Compound	Space group	Theory	Result
half-Heusler ThPtSn	-	DFT-r2SCAN	ρ_calc 11.55 g/cm³; formation energy with respect to competing phases -110 meV per atom; atomisation energy per atom 6.14 eV atom⁻¹
YAlC	Cmcm	rev-vdW-DF2	ρ_calc 3.99 g/cm³; formation energy with respect to competing phases 189 meV per atom; total density of states (TDOS) at EF 0.23 per eV per atom